With PBEsol, we obtain for the band of the Si-O stretch of OH bonded to Si (the lower in wavenumber of 2 such; one mode per cell) at the reacting site after the step O-H* + SiMe3(NMe2) → O-SiMe2(NMe2)* + CH4 on amorphous SiO2 surface with 4.1 OH groups per nm² (1.5 nm² supercell) (remark: one small patch, and a learned potential made the glass; the product may have lower forms) a mean length of the bonds involved in the stretch of 1.635 angstrom.
With rev-vdW-DF2, we obtain for the band of the symmetric N-H stretch of hydrogen-bonded NH2 bonded to Ru and Si (one mode per cell) at the reacting site after the step Ru(dmbd)(CO)3 → Ru(dmbd)(CO)2* + CO (dmbd = 2,3-dimethylbutadiene) on (0001) surface of β-Si3N4 bearing 6.0 NH2 and 6.0 NH per square nanometer (1.5 nm² supercell) (remark: the product may have lower forms) a mean length of the bonds involved in the stretch of 1.033 angstrom.